Computed values

At the DFT-r2SCAN level, the (10-14) surface of YIrW3O12 [R-3] (remark: perhaps lowered by a distortion) shows an E_surf of 0.7 J m⁻².